Simulation summary

## Ga<sub>2</sub>NAs [P-4m2]
PBEsol results
calculated gap between the highest occupied and lowest unoccupied levels: 0.000 eV

## PbSnSSe [Pmm2], v<sub>S</sub><sup>0</sup>, 32 atoms/cell
PBE results
calculated gap between the highest occupied and lowest unoccupied levels: 0.000 eV

## WMoS2Se2 [P-6m2], neutral Se interstitial, 24-atom cell
PBE+D3(BJ) results
calculated gap between the highest occupied and lowest unoccupied levels: 0.000 eV

## ordered MoS<sub>0.5</sub>Se<sub>1.5</sub> [P-3m1], S<sub>Mo</sub><sup>0</sup> (next to 3 S and 3 Se), 36 atoms/cell
PBE+D3(BJ) results
calculated gap between the highest occupied and lowest unoccupied levels: 0.000 eV

## ordered Ta<sub>0.5</sub>Nb<sub>0.5</sub>P [Imm2], Zr<sub>Ta</sub>, site fraction 1/9
r²SCAN results
calculated gap between the highest occupied and lowest unoccupied levels: 0.000 eV

## GaBP<sub>2</sub> [P-4m2], Fe<sub>Ga</sub>, site fraction 1/8
RPBE results
calculated gap between the highest occupied and lowest unoccupied levels: 0.154 eV

## GeSi<sub>2</sub> [Pm], v<sub>Ge</sub><sup>0</sup> (site 4 of 4), 24 atoms/cell
LDA results
calculated gap between the highest occupied and lowest unoccupied levels: 0.000 eV

## Sr<sub>2</sub>TlAsI<sub>2</sub> [P-6m2], v<sub>As</sub><sup>0</sup>, (0001) biaxial strain ε = +0.75% (indexed on the ordered crystal's axes), 24 atoms per cell
HSE06 results
calculated gap between the highest occupied and lowest unoccupied levels: 0.200 eV
largest local spin magnetic moment μ<sub>spin</sub>: 0.015 μB

## indium phosphide, v<sub>P</sub><sup>0</sup>, 32 atoms/cell
PBE0 results
calculated gap between the highest occupied and lowest unoccupied levels: 0.000 eV

## BiSb3SeTe5 [Cm], neutral Se-on-Te antisite (site 2 of 5), 30-atom cell
LDA results
calculated gap between the highest occupied and lowest unoccupied levels: 0.055 eV

## GeSi<sub>5</sub> [P3m1], v<sub>Si</sub><sup>0</sup> (site 4 of 5), 24 atoms/cell
AM05 results
calculated gap between the highest occupied and lowest unoccupied levels: 0.000 eV

## ordered Ge<sub>0.4375</sub>Si<sub>0.5625</sub> [P3m1], Al<sub>Si</sub> (site 4 of 9), site fraction 1/27
PBE results
calculated gap between the highest occupied and lowest unoccupied levels: 0.000 eV

## α-magnesium antimonide, In<sub>Mg</sub> (7-fold site), site fraction 1/18
PBEsol results
calculated gap between the highest occupied and lowest unoccupied levels: 0.000 eV

## ordered Hg<sub>0.75</sub>Zn<sub>0.25</sub>Te [P-43m], Sb<sub>Te</sub>, site fraction 1/16
PBEsol results
calculated gap between the highest occupied and lowest unoccupied levels: 0.000 eV

## Mg<sub>5</sub>ZnSe<sub>6</sub> [P4/mmm], Ga<sub>Zn</sub>, site fraction 1/4
PBEsol results
calculated gap between the highest occupied and lowest unoccupied levels: 0.000 eV

## ordered HgS<sub>0.5</sub>Se<sub>0.5</sub> [P3m1], I<sub>Se</sub>, site fraction 1/9
r²SCAN results
calculated gap between the highest occupied and lowest unoccupied levels: 0.000 eV

## Ca2HfZrS6 [R3], As substituting for S (site 2 of 2), 1 in 18
PBE0@PBE results
calculated gap between the highest occupied and lowest unoccupied levels: 1.696 eV
net spin magnetisation per cell: 1 μB
largest local spin magnetic moment μ<sub>spin</sub>: 0.250 μB

## Na3BN2 [P21/c], neutral B interstitial, 24-atom cell
PBE0@PBE results
calculated gap between the highest occupied and lowest unoccupied levels: 2.246 eV
net spin magnetisation per cell: 1 μB
largest local spin magnetic moment μ<sub>spin</sub>: 0.082 μB

## Ge5Si [P-3m1], neutral Si vacancy, 36-atom cell
PBEsol results
calculated gap between the highest occupied and lowest unoccupied levels: 0.000 eV

## Ta2Nb4AsP5 [Imm2], Zr substituting for Nb (site 4 of 4), 12.5% Zr
HSEsol results
calculated gap between the highest occupied and lowest unoccupied levels: 0.000 eV

## ordered W<sub>0.25</sub>Mo<sub>0.75</sub>Te<sub>2</sub> [P-6m2], Sb<sub>Te</sub> (site 2 of 4), 12.5% Sb doping
LDA results
calculated gap between the highest occupied and lowest unoccupied levels: 0.000 eV

## rock-salt PbSe [Fm-3m], neutral Se-on-Pb antisite, 32-atom cell
HSEsol results
calculated gap between the highest occupied and lowest unoccupied levels: 0.000 eV
net spin magnetisation per cell: 2 μB
largest local spin magnetic moment μ<sub>spin</sub>: 0.825 μB

## rock salt tin selenide [Fm-3m]
PBE results
remark: doubtful: the k-points may have missed a band edge, or a crossing of bands
calculated gap between the highest occupied and lowest unoccupied levels: 0.155 eV

## ordered Si<sub>0.5</sub>Ge<sub>0.5</sub> [Imm2], v<sub>Si</sub><sup>0</sup>, biaxial ε<sub>∥</sub> = -1% on (001) ≡ {100}_tet, 32 atoms/cell
SCAN results
calculated gap between the highest occupied and lowest unoccupied levels: 0.000 eV

## Au<sub>2</sub>Pb [Fd-3m], v<sub>Au</sub><sup>0</sup>, 24 atoms/cell
LDA results
calculated gap between the highest occupied and lowest unoccupied levels: 0.000 eV

## Ga6AsSb5 [Pmm2], Zn substituting for Ga (site 1 of 4), 1 in 12
PW91 results
calculated gap between the highest occupied and lowest unoccupied levels: 0.000 eV

## ordered InP<sub>0.2</sub>As<sub>0.8</sub> [Cm], v<sub>In</sub><sup>0</sup> (site 2 of 5), 30 atoms/cell
PBEsol results
remark: doubtful: the moment doesn't fit the electron count, so bands are partly filled on this k-mesh
calculated gap between the highest occupied and lowest unoccupied levels: 0.000 eV

## B1 lithium chloride, Pt<sub>Li</sub>, site fraction 1/16
HSE06@PBE results
calculated gap between the highest occupied and lowest unoccupied levels: 2.306 eV
net spin magnetisation per cell: 1 μB
largest local spin magnetic moment μ<sub>spin</sub>: 0.668 μB

## TiMoSeTe<sub>3</sub> [P3m1], Mo<sub>Ti</sub><sup>0</sup>, 24 atoms/cell
r2SCANh results
remark: doubtful: the moment doesn't fit the electron count, so bands are partly filled on this k-mesh
calculated gap between the highest occupied and lowest unoccupied levels: 0.000 eV
net spin magnetisation per cell: 2.5 μB
largest local spin magnetic moment μ<sub>spin</sub>: 1.566 μB

## SnPtS<sub>2</sub>Se<sub>2</sub> [P3m1]
PBE+D3(BJ) results
calculated gap between the highest occupied and lowest unoccupied levels: 0.151 eV

## In<sub>3</sub>PAsSb [Imm2], v<sub>In</sub><sup>0</sup> (next to 2 As and 2 P), 30 atoms/cell
PBEsol results
calculated gap between the highest occupied and lowest unoccupied levels: 0.000 eV

## zinc-blende GaSb [F-43m], Cd substituting for Ga, 1 in 27
PBE+D3(BJ) results
calculated gap between the highest occupied and lowest unoccupied levels: 0.000 eV